DFT results

Task: estimate the HSE06 on r2SCAN geometries result for Ce_Zn-doped Zn$_{2}$SnO$_{4}$ (P$_{4122}$) at 6.25% site fraction, 1.5×10²¹ Ce/cm³ (periodic supercell, dopant charge state q = 0, site next to 4 O, undoped r2SCAN cell parameters, site point group 2, SOC not included) (remark: not checked against measurements; unreliable, as the coarse k-mesh may polarize the carriers falsely).
Answer: spin magnetic moment per dopant atom 1.1 Bohr magnetons, μ(Ce) 0.93 Bohr magnetons and spin moment on the atoms adjacent to Ce -0.02 Bohr magnetons